Computed values

Calculations on a surface Ti atom (bonded to 5 N, and to N of the adsorbate; 0.1 Å below the adsorbate-free surface's top heavy atom; one of 2 alike) beside the adsorbed product of the step Zr(NEtMe)4 → Zr(NEtMe)3* + NEtMe* on clean TiN(100) (adsorption density 0.86 nm⁻²) with r2SCAN+rVV10 (remark: the product may have lower forms) yield a shortest bond length Ti-N of 2.05 Å, a longest bond length Ti-N of 2.20 Å and a bond length Ti-N (to the adsorbate) of 2.34 Å.